DFT results

formula, system, theory, remark, result
a-InGaZnO (In:Ga:Zn = 1:4:1), "O atom (bonded to 2 Ga and 1 Zn; to 1 In, 1 Ga and 2 Zn without the defect; 3.12 Å from the defect) at an O vacancy (charge +2; the missing O was bonded to 3 Ga; nearest metals Ga at 2.3 Å, Ga at 2.3 Å, Ga at 2.9 Å, Zn at 3.0 Å and Ga at 3.0 Å)", LAK on r2SCAN geometries, such values missed their lab check; a learned potential made the glass; includes a lasting rearrangement of the glass, oxygen-17 quadrupolar coupling C_Q 5.62 MHz
amorphous ternary oxide containing indium and zinc in a mole ratio of 1 to 3, "O atom (bonded to 1 In and 3 Zn; 3.05 Å from the defect) at an O vacancy holding two H (charge +2; as one H on metal and a hydroxyl; the missing O was bonded to 4 Zn; nearest metals Zn at 1.9 Å, Zn at 1.9 Å, Zn at 2.1 Å, Zn at 3.2 Å and Zn at 3.4 Å)", LAK on r2SCAN geometries, such values missed their lab check; a learned potential made the glass, oxygen-17 quadrupolar coupling C_Q 2.35 MHz
amorphous ternary oxide containing gallium and zinc in a mole ratio of 5 to 1, "O atom (bonded to 2 Ga and 1 Zn; 3.13 Å from the defect) at an O vacancy (charge +2; the missing O was bonded to 3 Ga and 1 Zn; nearest metals Zn at 2.3 Å, Ga at 2.4 Å, Ga at 2.5 Å, Ga at 2.6 Å and Ga at 3.2 Å)", r²SCAN, such values missed their lab check; a learned potential made the glass; includes a lasting rearrangement of the glass, oxygen-17 quadrupolar coupling C_Q 5.74 MHz; quadrupolar asymmetry 0.62
amorphous ternary oxide containing indium and gallium in a mole ratio of 1 to 1, "O atom (bonded to 1 In and 3 Ga; to 3 Ga without the defect; 3.34 Å from the defect) at an O vacancy with one H 3.3 Å away (charge -1; as H on metal; the missing O was bonded to 1 In and 2 Ga; the metals nearest to the vacant site are In at 1.5 Å, Ga at 1.7 Å, Ga at 2.7 Å, Ga at 3.5 Å and In at 3.7 Å)", HSE06 on r2SCAN geometries, "such values missed their lab check; a learned potential made the glass; metals trap two of the electrons, and in HSE06 such forms are almost never as stable as charge +1", oxygen-17 quadrupolar coupling C_Q 2.09 MHz
amorphous ternary oxide containing indium and gallium in a mole ratio of 1 to 2, "O atom (neighbours Ga at 1.85 Å (which has 4 O), Ga at 1.86 Å (4 O), Ga at 1.96 Å (5 O); 3.0 Å from the defect) at an O vacancy (charge +2; the missing O was bonded to 3 Ga; nearest metals Ga at 2.2 Å, Ga at 2.6 Å, Ga at 2.6 Å, Ga at 3.1 Å and Ga at 3.2 Å)", LAK on r2SCAN geometries, such values missed their lab check; a learned potential made the glass; includes a lasting rearrangement of the glass, oxygen-17 quadrupolar coupling C_Q 5.57 MHz; quadrupolar asymmetry 0.69
amorphous ternary oxide containing indium and gallium in a mole ratio of 3 to 1, "O atom (bonded to 4 In; 3.57 Å from the defect) at interstitial H (charge -1; as a hydroxyl; nearest metals In at 2.4 Å, In at 2.6 Å, In at 2.8 Å, In at 2.8 Å and In at 3.5 Å)", HSE06 on r2SCAN geometries, "such values missed their lab check; a learned potential made the glass; it may ionize in a larger cell; metals trap two of the electrons, and in HSE06 such forms are almost never as stable as charge +1; includes a lasting rearrangement of the glass", oxygen-17 quadrupolar coupling C_Q -2.14 MHz
a-InGaZnO (In:Ga:Zn = 2:3:1), "O atom (bonded to 1 In, 2 Ga and 1 Zn; 3.56 Å from the defect) at interstitial H (charge -1; as a hydroxyl; nearest metals Ga at 2.5 Å, In at 2.7 Å, Ga at 2.9 Å, In at 2.9 Å and Ga at 3.1 Å)", LAK on r2SCAN geometries, "such values missed their lab check; a learned potential made the glass; metals trap two of the electrons, and in HSE06 such forms are almost never as stable as charge +1", oxygen-17 quadrupolar coupling C_Q -2.91 MHz
amorphous ternary oxide containing gallium and zinc in a mole ratio of 2 to 1, "O atom (neighbours Ga at 1.81 Å (which has 4 O), Ga at 1.90 Å (3 O), Zn at 1.90 Å (4 O); 2.82 Å from the defect) at an O vacancy holding one H (charge -1; as H on metal; the missing O was bonded to 2 Ga and 1 Zn; nearest metals Ga at 1.6 Å, Zn at 1.8 Å, Ga at 3.1 Å, Zn at 3.4 Å and Ga at 3.5 Å)", r²SCAN, such values missed their lab check; a learned potential made the glass; metals trap two of the electrons, oxygen-17 quadrupolar coupling C_Q 5.40 MHz; quadrupolar asymmetry 0.09
a-InGaZnO (In:Ga:Zn = 3:1:2), "O atom (bonded to 2 In and 1 Zn; to 3 In and 1 Zn without the defect; 2.63 Å from the defect) at an O vacancy with one H 4.0 Å away (charge -1; as H on metal; the missing O was bonded to 2 In and 2 Zn; the metals nearest to the vacant site are In at 1.3 Å, In at 1.7 Å, In at 2.8 Å, Zn at 3.8 Å and Ga at 3.8 Å)", LAK on r2SCAN geometries, "such values missed their lab check; a learned potential made the glass; metals trap two of the electrons, and in HSE06 such forms are almost never as stable as charge +1", oxygen-17 quadrupolar coupling C_Q 4.93 MHz
a-InGaZnO (In:Ga:Zn = 3:1:1), "O atom (neighbours Ga at 1.80 Å (which has 4 O), In at 2.04 Å (5 O), In at 2.32 Å (6 O); 3.34 Å from the defect) at an O vacancy holding one H (charge -1; as H on metal; the missing O was bonded to 2 In and 2 Zn; nearest metals Zn at 1.7 Å, In at 2.2 Å, Zn at 2.3 Å, In at 2.6 Å and Zn at 3.7 Å)", LAK on r2SCAN geometries, "such values missed their lab check; a learned potential made the glass; it may ionize in a larger cell; metals trap two of the electrons, and in HSE06 such forms are almost never as stable as charge +1", oxygen-17 quadrupolar coupling C_Q -4.09 MHz; quadrupolar asymmetry 0.74
a-InGaZnO (In:Ga:Zn = 1:1:2), "O atom (bonded to 4 Zn; 3.14 Å from the defect) at an O vacancy holding one H (charge -1; as H on metal; the missing O was bonded to 1 In, 1 Ga and 2 Zn; nearest metals In at 2.0 Å, Zn at 2.0 Å, Zn at 2.1 Å, Ga at 2.2 Å and Zn at 3.4 Å)", r²SCAN, "such values missed their lab check; a learned potential made the glass; metals trap two of the electrons, and in HSE06 such forms are almost never as stable as charge +1", oxygen-17 quadrupolar coupling C_Q -1.22 MHz; quadrupolar asymmetry 0.79
amorphous ternary oxide containing gallium and zinc in a mole ratio of 1 to 1, "O atom (bonded to 3 Ga; 2.85 Å from the defect) at an O vacancy holding one H (charge +1; as H on metal; the missing O was bonded to 2 Ga and 1 Zn; nearest metals Ga at 1.8 Å, Zn at 2.1 Å, Ga at 2.8 Å, Zn at 2.9 Å and Ga at 3.2 Å)", r²SCAN, such values missed their lab check; a learned potential made the glass, oxygen-17 quadrupolar coupling C_Q 5.53 MHz; quadrupolar asymmetry 0.18
a-InGaZnO (In:Ga:Zn = 1:3:2), "O atom (bonded to 1 In and 3 Zn; 2.81 Å from the defect) at an O vacancy with one H 2.6 Å away (charge -1; as H on metal; the missing O was bonded to 1 Ga and 3 Zn; the metals nearest to the vacant site are Ga at 1.5 Å, Zn at 1.7 Å, Zn at 1.8 Å, Zn at 3.0 Å and Ga at 3.3 Å)", r²SCAN, "such values missed their lab check; a learned potential made the glass; metals trap two of the electrons, and in HSE06 such forms are almost never as stable as charge +1", oxygen-17 quadrupolar coupling C_Q 3.03 MHz; quadrupolar asymmetry 0.48
amorphous ternary oxide containing gallium and zinc in a mole ratio of 1 to 2, "O atom (bonded to 1 Ga and 3 Zn; 3.27 Å from the defect) at interstitial H (charge -1; as a hydroxyl; nearest metals Zn at 2.4 Å, Zn at 2.4 Å, Ga at 2.5 Å, Zn at 2.9 Å and Zn at 3.1 Å)", LAK on r2SCAN geometries, "such values missed their lab check; a learned potential made the glass; metals trap two of the electrons, and in HSE06 such forms are almost never as stable as charge +1; includes a lasting rearrangement of the glass", oxygen-17 quadrupolar coupling C_Q -2.72 MHz
amorphous InGaZnO4 (cooled at 3 K/ps), "O atom (bonded to 2 In and 2 Zn; 2.64 Å from the defect) at an O vacancy holding one H (charge +1; as H on metal; the missing O was bonded to 2 In and 2 Zn; nearest metals Zn at 1.9 Å, In at 2.0 Å, Zn at 2.3 Å, In at 2.4 Å and Ga at 3.4 Å)", r²SCAN, "such values missed their lab check; a learned potential made the glass; the sign means little, as η is near 1", oxygen-17 quadrupolar coupling C_Q 1.81 MHz; quadrupolar asymmetry 0.93
a-InGaZnO (In:Ga:Zn = 5:1:6), "O atom (bonded to 1 In, 1 Ga and 1 Zn; 3.88 Å from the defect) at an O vacancy holding one H (charge +1; as H on metal; the missing O was bonded to 2 In and 2 Zn; nearest metals Zn at 1.7 Å, In at 2.0 Å, In at 2.6 Å, Zn at 2.8 Å and Zn at 3.0 Å)", LAK on r2SCAN geometries, such values missed their lab check; a learned potential made the glass, oxygen-17 quadrupolar coupling C_Q 4.54 MHz
a-InGaZnO (In:Ga:Zn = 2:1:2), "O atom (bonded to 2 In, 1 Ga and 1 Zn; 2.68 Å from the defect) at interstitial H (charge -1; as a hydroxyl; nearest metals Zn at 2.4 Å, In at 2.5 Å, Zn at 2.7 Å, In at 2.9 Å and In at 3.0 Å)", r²SCAN, "such values missed their lab check; a learned potential made the glass; it may ionize in a larger cell; metals trap two of the electrons, and in HSE06 such forms are almost never as stable as charge +1", oxygen-17 quadrupolar coupling C_Q 1.75 MHz; quadrupolar asymmetry 0.67
amorphous ternary oxide containing indium and zinc in a mole ratio of 5 to 1, "O atom (bonded to 3 In and 1 Zn; to 3 In without the defect; 3.03 Å from the defect) at an O vacancy holding one H (charge +1; as H on metal; the missing O was bonded to 4 In; nearest metals In at 2.0 Å, In at 2.4 Å, In at 2.5 Å, In at 2.7 Å and Zn at 3.1 Å)", LAK on r2SCAN geometries, such values missed their lab check; a learned potential made the glass, oxygen-17 quadrupolar coupling C_Q -2.69 MHz
amorphous ternary oxide containing indium and zinc in a mole ratio of 1 to 2, "O atom (bonded to 1 In and 3 Zn; 3.31 Å from the defect) at interstitial H (charge -1; as a hydroxyl; nearest metals Zn at 2.3 Å, Zn at 2.5 Å, In at 2.6 Å, In at 2.6 Å and In at 2.8 Å)", LAK on r2SCAN geometries, "such values missed their lab check; a learned potential made the glass; it may ionize in a larger cell; metals trap two of the electrons, and in HSE06 such forms are almost never as stable as charge +1; includes a lasting rearrangement of the glass", oxygen-17 quadrupolar coupling C_Q 1.46 MHz
amorphous In-Ga-Zn oxide (In:Ga:Zn = 10:1:1), "O atom (bonded to 4 In; 3.29 Å from the defect) at interstitial H (charge +1; as a hydroxyl; nearest metals Zn at 2.5 Å, In at 2.8 Å, In at 2.9 Å, In at 2.9 Å and In at 3.0 Å)", LAK on r2SCAN geometries, "such values missed their lab check; a learned potential made the glass; the sign means little, as η is near 1", oxygen-17 quadrupolar coupling C_Q -1.40 MHz
a-InGaZnO (In:Ga:Zn = 1:2:1), "O atom (bonded to 3 Ga; 2.66 Å from the defect) at an O vacancy (charge +2; the missing O was bonded to 1 In, 1 Ga and 1 Zn; nearest metals Ga at 1.9 Å, Zn at 2.1 Å, In at 3.0 Å, In at 3.1 Å and In at 3.4 Å)", r²SCAN, such values missed their lab check; a learned potential made the glass; the structure isn't a minimum in HSE06; includes a lasting rearrangement of the glass, oxygen-17 quadrupolar coupling C_Q 6.40 MHz; quadrupolar asymmetry 0.16
amorphous ternary oxide containing indium and zinc in a mole ratio of 1 to 1, "O atom (bonded to 2 In and 2 Zn; 3.59 Å from the defect) at interstitial H (charge +1; as a hydroxyl; nearest metals Zn at 2.5 Å, In at 2.6 Å, In at 2.6 Å, In at 2.7 Å and In at 3.1 Å)", HSE06 on r2SCAN geometries, such values missed their lab check; a learned potential made the glass; includes a lasting rearrangement of the glass, oxygen-17 quadrupolar coupling C_Q 3.05 MHz
amorphous In-Ga-Zn oxide (In:Ga:Zn = 2:1:3), "O atom (bonded to 1 In and 2 Zn; 3.57 Å from the defect) at an O vacancy holding one H (charge -1; as H on metal; the missing O was bonded to 2 In and 2 Zn; nearest metals Zn at 1.5 Å, In at 1.7 Å, Zn at 2.1 Å, In at 2.5 Å and In at 3.5 Å)", r²SCAN, "such values missed their lab check; a learned potential made the glass; it may ionize in a larger cell; metals trap two of the electrons, and in HSE06 such forms are almost never as stable as charge +1", oxygen-17 quadrupolar coupling C_Q 3.18 MHz; quadrupolar asymmetry 0.60
am-Ga2O3, "O atom (bonded to 3 Ga; 3.24 Å from the defect) at an O vacancy holding one H (charge -1; as H on metal; the missing O was bonded to 3 Ga; nearest metals Ga at 1.9 Å, Ga at 1.9 Å, Ga at 2.0 Å, Ga at 2.6 Å and Ga at 3.2 Å)", LAK on r2SCAN geometries, such values missed their lab check; a learned potential made the glass; metals trap two of the electrons, oxygen-17 quadrupolar coupling C_Q 5.44 MHz
a-InGaZnO (In:Ga:Zn = 3:2:1), "O atom (bonded to 3 In at 2.08 to 2.15 Å), defect-free, quenched sample 6", r²SCAN, such values missed their lab check; a learned potential made the glass, oxygen-17 quadrupolar coupling C_Q 5.03 MHz; quadrupolar asymmetry 0.34
amorphous In-Ga-Zn oxide (In:Ga:Zn = 1:1:4), "O atom (bonded to 4 Zn; 3.80 Å from the defect) at interstitial H (charge -1; as a hydroxyl; nearest metals Zn at 2.5 Å, Zn at 2.5 Å, Zn at 2.5 Å, Zn at 2.8 Å and Ga at 3.2 Å)", LAK on r2SCAN geometries, "such values missed their lab check; a learned potential made the glass; it may ionize in a larger cell; metals trap two of the electrons, and in HSE06 such forms are almost never as stable as charge +1", oxygen-17 quadrupolar coupling C_Q 1.86 MHz
amorphous In-Ga-Zn oxide (In:Ga:Zn = 4:1:1), "O atom (bonded to 3 In and 1 Zn; 3.88 Å from the defect) at interstitial H (charge -1; as a hydroxyl; nearest metals In at 2.6 Å, In at 2.7 Å, In at 2.7 Å, In at 3.0 Å and In at 3.1 Å)", r²SCAN, "such values missed their lab check; a learned potential made the glass; it may ionize in a larger cell; metals trap two of the electrons, and in HSE06 such forms are almost never as stable as charge +1", oxygen-17 quadrupolar coupling C_Q -2.30 MHz; quadrupolar asymmetry 0.58
amorphous Ga-Zn oxide (Ga:Zn = 1:5), "O atom (bonded to 1 Ga and 3 Zn; 3.51 Å from the defect) at interstitial H (charge +1; as a hydroxyl; nearest metals Ga at 2.4 Å, Zn at 2.4 Å, Zn at 2.5 Å, Ga at 2.6 Å and Zn at 2.7 Å)", LAK on r2SCAN geometries, such values missed their lab check; a learned potential made the glass, oxygen-17 quadrupolar coupling C_Q -2.06 MHz
amorphous ternary oxide containing indium and gallium in a mole ratio of 1 to 5, "O atom (bonded to 3 Ga; 2.60 Å from the defect) at an O vacancy with two H 4.2 and 7.2 Å away (charge +2; as one H on metal and a hydroxyl; the missing O was bonded to 3 Ga; the metals nearest to the vacant site are Ga at 1.9 Å, Ga at 2.2 Å, Ga at 2.3 Å, Ga at 3.0 Å and Ga at 3.0 Å)", LAK on r2SCAN geometries, such values missed their lab check; a learned potential made the glass, oxygen-17 quadrupolar coupling C_Q 5.69 MHz
amorphous In2O3, "O atom (bonded to 4 In; 2.48 Å from the defect) at an O vacancy (charge +2; the missing O was bonded to 3 In; nearest metals In at 2.1 Å, In at 2.2 Å, In at 2.5 Å, In at 3.4 Å and In at 3.8 Å)", LAK on r2SCAN geometries, such values missed their lab check; a learned potential made the glass, oxygen-17 quadrupolar coupling C_Q 3.03 MHz